Computed values

InGaZnO4 (P2/m), Ga-site Sb (Sb_Ga), Ga and Zn ordered in rows, charge +1, spin 1/2, about Cs symmetry | HSE06 (remark: this charge is never the stable one) | net spin on all the Ga atoms: 0.04 electrons | net spin on all the In atoms: 0.01 electrons | net spin on all the O atoms: 0.61 electrons | net spin on all the Sb atoms: 0.29 electrons | net spin on all the Zn atoms: 0.04 electrons
wurtzite GaN, Ga-site Ni (Ni_Ga), charge 0, spin 3/2, about C3v symmetry | HSE06 | net spin on all the Ga atoms: 0.05 electrons | net spin on all the N atoms: 0.97 electrons | net spin on all the Ni atoms: 1.98 electrons